Computed values

compound  symmetry  theory  harmonic vibrational heat capacity per unit volume at 298 K calculated with r2SCAN [MJ/(m³·K)]
F3 Ni1  R3̄  derived from harmonic phonons (r2SCAN, with PBE+U's Born charges)  3.09
rhombohedral perovskite LaCuO₃  -  r2SCAN meta-GGA  2.96
Li9Zn2P2F7  P4/nmm  r2SCAN meta-GGA  3.29
H3 Li5 O4  Ama2  r2SCAN meta-GGA  3.27
F3 Gd2 N1  P4̄m2  derived from harmonic phonons (r2SCAN, with PBEsol's Born charges)  2.47
Al1 N1  Fm3̄m  r2SCAN meta-GGA  3.17
LaNiO3  R-3c  r2SCAN meta-GGA  3.03
Ba2 Cu1 O6 W1  I4/mmm  derived from harmonic phonons (r2SCAN, with PBE+U's Born charges)  2.50
F3 Li4 P1 Zn1  Cmcm  r2SCAN meta-GGA  3.18
F1 Li1  -  r2SCAN meta-GGA  4.17